Simulation summary

AmCr$_{2}$O$_{14}$P$_{4}$ in P$\bar{1}$, No. 2; r²SCAN+U; mean net atomic charge of Cr from Bader analysis 1.99 e; mean net atomic charge of Am from Bader analysis 1.75 e; mean net atomic charge of P from Bader analysis 3.88 e; mean net atomic charge of O from Bader analysis -1.52 e